First-principles data

compound, symmetry, theory, result
cesium silver chromium telluride (Cs2Ag2CrTe4), C2/m, DFT-r2SCAN, mean bond length at the Ag site for 6-fold coordination 2.839 Å
barium copper silver fluoride (Ba2CuAgF12), C2/m, DFT-r2SCAN, mean bond length at the Ag site for 6-fold coordination 1.963 Å; mean bond length at the Cu site for 6-fold coordination 1.854 Å
indium silver gold arsenide (In2AgAuAs4), P-1, DFT-PBEsol, mean bond length at the Ag site for 6-fold coordination 2.738 Å